First-principles data

transition-state theory on rev-vdW-DF2//r2SCAN+rVV10 predicts that the reaction EtOH → C2H5O* + H* (by C-H scission, with the H going to the surface's N; EtOH = ethanol) on pristine (100) surface of TiN (1.16 nm² cell, gas at 10 Pa) (remark: this method missed its lab check on sticking probabilities; with estimated vibrations) has a log10 of the rate constant of the reaction from the adsorbed state in s⁻¹ (250 °C) of 1.9.

transition-state theory on optB88-vdW//r2SCAN+rVV10 predicts that the reaction aniline → NHPh* + H* (by N-H scission, opening one of the surface's Si-O bonds) on a-SiO₂ with an OH site density of 4.1 sites/nm² (1.45 nm² cell, gas at 10 Pa) (remark: r2SCAN+rVV10 missed its lab check on sticking probabilities; one patch of a glass that a learned potential made; the slab has a lower form; with estimated vibrations) has a log10 of the rate constant of the reaction from the adsorbed state in s⁻¹ (250 °C) of -5.3.

transition-state theory on HSE06-D3(BJ)//r2SCAN+rVV10 gives the reaction Ti(NMe2)4 → Ti(NMe2)3* + NMe2* (Ti(NMe2)4 = tetrakis(dimethylamido)titanium) on a-HfO₂ with an OH site density of 6.7 sites/nm² (1.19 nm² cell, gas at 10 Pa) (remark: r2SCAN+rVV10 missed its lab check on sticking probabilities; a lower path may exist; includes a rearrangement of the surface; one patch of a glass that a learned potential made; with estimated vibrations) a log10 of the rate constant of the reaction from the adsorbed state in s⁻¹ (250 °C) of 3.3.

transition-state theory on optB88-vdW//r2SCAN+rVV10 predicts that the reaction N-H* + RuO4 → N-RuO3(OH)* on β-Si₃N₄(0001) with 6.0 OH/nm² and 6.0 NH/nm² (1.50 nm² cell, gas at 10 Pa) (remark: r2SCAN+rVV10 missed its lab check on sticking probabilities; a lower path may exist; the slab has a lower form; with estimated vibrations) has a log10 of the rate constant of the reaction from the adsorbed state in s⁻¹ (250 °C) of -7.9.

transition-state theory on rev-vdW-DF2//r2SCAN+rVV10 predicts that the reaction [C4H9S]* + Ru(EtCp)(dmpd) → dmpd* + [C4H9S]Ru(EtCp) (Ru(EtCp)(dmpd) = (2,4-dimethylpentadienyl)(ethylcyclopentadienyl)ruthenium) at a full inhibitor layer of butanethiol (bound by BuSH → C4H9S* + ½ H2; 5.7 per nm²) on clean ruthenium (0001) surface (1.57 nm² cell, gas at 10 Pa) (remark: not checked against measurements; from a constrained structure, not a true saddle; with estimated vibrations) has a log10 of the rate constant of the reaction from the adsorbed state in s⁻¹ (250 °C) of -55.9.

transition-state theory on optB88-vdW//r2SCAN+rVV10 gives the reaction MoCl5 → MoCl4* + Cl* at a full inhibitor layer of hexanethiol (bound by HexSH + OH* → C6H13S* + H2O; 4.5 per nm²) on a-Al₂O₃ with an OH site density of 7.2 sites/nm² (1.11 nm² cell, gas at 10 Pa) (remark: not checked against measurements; a higher saddle may lie on the way; a surface atom is drawn up, over an unknown barrier; an unconfirmed saddle; one patch of a glass that a learned potential made; the slab has a lower form; with estimated vibrations) a log10 of the rate constant of the reaction from the adsorbed state in s⁻¹ (400 °C) of -3.2.

transition-state theory on rev-vdW-DF2//r2SCAN+rVV10 predicts that the reaction [C11H19O2]* + HfCl4 → Cl* + [C11H19O2]HfCl3* at a full inhibitor layer of 2,2,6,6-tetramethyl-3,5-heptanedione (enol) (bound by Hthd → C11H19O2* + ½ H2; 1.3 per nm²) on clean tungsten (110) surface (1.48 nm² cell, gas at 10 Pa) (remark: not checked against measurements; from a constrained structure, not a true saddle; the top may be a constrained point on the way into the layer; with estimated vibrations) has a log10 of the rate constant of the reaction from the adsorbed state in s⁻¹ (250 °C) of 3.6.